Task: estimate the DFT-r2SCAN result for HfNiGa2 (I4mm).
Answer: Fermi-level density of states g(E_F) in the presence of SOC 0.34 per eV per atom

Q: What does DFT-r2SCAN give for tetragonal SnMg2Sc (P4/mmm) (remark: metallic, and in good metals electrons carry most of the heat)?
A: The electronic contribution to the thermal conductivity at 300 K (Wiedemann–Franz law) is 73 W m⁻¹ K⁻¹, the bulk/shear modulus ratio is 1.30, the longitudinal sound velocity is 5.51 km/s, the speed of sound (transverse waves) is 3.40 km/s, the mean sound velocity v_m is 3.75 km/s, the T_D is 400 K and the theoretical minimum κ_L is 0.88 W m⁻¹ K⁻¹.

Q: What does DFT-r2SCAN give for Li6U2ZrN6 (P-31m)?
A: The avg. Bader vol. (Li) is 3.1 Å³, the avg. Bader vol. (U) is 17.1 Å³, the avg. Bader vol. (Zr) is 11.6 Å³ and the avg. Bader vol. (N) is 17.2 Å³.

Task: estimate the r²SCAN+rVV10 result for orthorhombic TlZnSb (Pnma).
Answer: barycentre of the filled part of the Sb 5s band referenced to the valence band edge E_v -8.96 eV, 5p orbital population per Sb atom (occupied states) 4.0 and barycentre of the filled part of the Sb 5p band referenced to the valence band edge E_v -2.42 eV

Task: estimate the DFT-r2SCAN result for La2Au4GeBi (P-3m1).
Answer: electric field gradient V_zz at La 1.48 ×10²¹ V/m², η of the EFG at La 0.00, La NQCC (absolute value) 7.38 MHz, highest nuclear quadrupole resonance frequency of lanthanum 1.58 MHz, electric field gradient V_zz at Ge -10.2 ×10²¹ V/m² and η of the EFG at Ge 0.00

Q: What does r²SCAN+rVV10 shifted to the HSE06 gap give for C11H10Cl2N2O4 (P-1)?
A: The refractive index n at 26° from [100] (λ = 589 nm) is 1.52, the n(589 nm, E nearly ⊥ ac) is 1.87 and the principal refractive index at 589 nm (axis inclined 41° to c) is 2.27.

Q: What does r²SCAN+rVV10 give for C24H22CuN4O10S2 (P-1)?
A: The 2p orbital population per N atom (occupied states) is 3.5, the barycentre of the filled part of the N 2p band referenced to the valence band edge E_v is -5.88 eV, the 1s orbital population per H atom (occupied states) is 0.6, the barycentre of the filled part of the H 1s band referenced to the valence band edge E_v is -6.42 eV, the 3d orbital population per Cu atom (occupied states) is 9.2 and the barycentre of the filled part of the Cu 3d band referenced to the valence band edge E_v is -2.13 eV.

Q: What does DFT-r2SCAN give for orthorhombic RhLi3H4 (Cmcm)?
A: The bulk modulus is 42 GPa.

Task: estimate the r²SCAN+rVV10 result for La3RuBi (P63/mmc).
Answer: electric field gradient V_zz at La 6.88 ×10²¹ V/m², η of the EFG at La 0.76, La NQCC (absolute value) 34.3 MHz, highest nuclear quadrupole resonance frequency of lanthanum 6.89 MHz, electric field gradient V_zz at Ru -13.2 ×10²¹ V/m² and η of the EFG at Ru 0.00

Task: estimate the DFT-r2SCAN result for orthorhombic Zn8Fe (Immm).
Answer: atomic volume 13.9 Å^3/atom

Task: estimate the r²SCAN+rVV10 result for Rb2SiTeSeS (C2/m).
Answer: hole mass along the b-axis 1.1 mₑ, hole effective mass m_h* at 14° from the (001) normal 2.0 mₑ and hole mass 14° off the a-axis 5.6 mₑ

Task: estimate the DFT-r2SCAN result for Ni2In-type FeMnGe (P63/mmc).
Answer: 3d orbital population per Mn atom (occupied states) 5.8, barycentre of the filled part of the Mn 3d band referenced to the Fermi energy -2.94 eV, 3d orbital population per Fe atom (occupied states) 6.8, barycentre of the filled part of the Fe 3d band referenced to the Fermi energy -2.50 eV, 4s orbital population per Ge atom (occupied states) 1.5 and barycentre of the filled part of the Ge 4s band referenced to the Fermi energy -9.97 eV

Task: estimate the DFT-r2SCAN result for rhombohedral Pd3Mg3Sc (R3m).
Answer: elastic modulus c11 130 GPa, elastic modulus c12 72.9 GPa, elastic modulus c13 59.7 GPa, elastic modulus c33 121 GPa, elastic modulus c44 22.7 GPa and elastic modulus c14 6.9 GPa

Task: estimate the DFT-r2SCAN result for CsOsO3N (Pnma).
Answer: heat of formation -1.08 eV per atom

Q: What does r²SCAN+rVV10 give for tetragonal Ga2SbSe4 (P4/nnc)?
A: The bulk modulus is 27 GPa.

Q: What does DFT-r2SCAN give for tetragonal Ir4La2As3P (P-4m2)?
A: The colour parameter L* is 73, the color coordinate a* is 2, the colour coordinate b* is 5 and the chroma C* is 6.

Q: What does r²SCAN+rVV10 shifted to the HSE06 gap give for K2PbBeBr6 (R3)?
A: The refractive index at 589 nm (E ⊥ c) is 1.85 and the refractive index along the c axis at 589 nm is 1.78.

Task: estimate the DFT-r2SCAN result for TiP-type HfP (P63/mmc).
Answer: ρλ along the worst axis 39.3 ×10⁻¹⁶ Ω m²

Task: estimate the DFT-r2SCAN result for monoclinic InTlNa2O4 (P2/m).
Answer: hole effective mass along the a axis 2.4 mₑ, hole mass along the b-axis 2.7 mₑ and out-of-plane hole effective mass (⊥ ab) 28 mₑ

Q: What does DFT-r2SCAN give for Mo2FeCo3 (P63/mmc)?
A: The R(450 nm) is 60 %, the R(550 nm) is 61 %, the R(633 nm) is 60 % and the R(650 nm) is 61 %.

Task: estimate the DFT-r2SCAN result for tetragonal Au3Nb (P4/mmm).
Answer: Fermi-level density of states g(E_F) in the presence of SOC 0.56 per eV per atom

Task: estimate the DFT-r2SCAN result for hexagonal Pt3Ni2Sr (P6/mmm).
Answer: colour parameter L* 85, color coordinate a* -2, colour coordinate b* 5 and chroma C* 6

Task: estimate the r²SCAN+rVV10 result for Rb2Ra3Br8 (C2/m).
Answer: electric field gradient V_zz at Rb 1.33 ×10²¹ V/m², η of the EFG at Rb 0.49, Rb NQCC (absolute value) 4.31 MHz and highest nuclear quadrupole resonance frequency of rubidium 2.24 MHz

Task: estimate the DFT-r2SCAN result for hexagonal InAu6Pd (P-6m2).
Answer: Fermi-level density of states g(E_F) in the presence of SOC 0.32 per eV per atom

Q: What does DFT-r2SCAN give for cubic In12CuLa4 (Im-3m)?
A: The Cu–In nearest-neighbor distance is 2.72 Å, the shortest In–In bond length is 3.18 Å and the La–In nearest-neighbor distance is 3.39 Å.

Task: estimate the DFT-HSE06 result for triclinic MnTl2KCl6 (P-1).
Answer: calculated band gap 1.79 eV

Task: estimate the DFT-r2SCAN result for monoclinic RbVO8P2 (P21/c).
Answer: elastic modulus c44 10.9 GPa, elastic modulus c55 7.2 GPa, elastic modulus c66 39.1 GPa, elastic modulus c15 -7.8 GPa, elastic modulus c25 -2.9 GPa and elastic modulus c35 -7.9 GPa

Q: What does DFT-r2SCAN give for trigonal WAcTmO6 (P312)?
A: The in-plane (ab) electron effective mass is 3.2 mₑ and the m_e* along c is 1.6 mₑ.

Task: estimate the DFT-r2SCAN result for PtAuZn2 (Cmmm).
Answer: Fermi-level density of states g(E_F) in the presence of SOC 0.26 per eV per atom

Q: What does r²SCAN+rVV10 give for monoclinic NbSeBr3 (P2/c)?
A: The average electron effective mass is 1.80 mₑ.

Q: What does DFT-r2SCAN give for tetragonal Ru2TaY (P4/mmm) (remark: metallic, and in good metals electrons carry most of the heat)?
A: The bulk/shear modulus ratio is 2.27, the longitudinal sound velocity is 4.99 km/s, the speed of sound (transverse waves) is 2.63 km/s, the mean sound velocity v_m is 2.94 km/s, the T_D is 336 K and the theoretical minimum κ_L is 0.84 W m⁻¹ K⁻¹.

Q: What does r²SCAN+U give for CuNb2O6 (C2/m)?
A: The heat of formation is -2.47 eV per atom.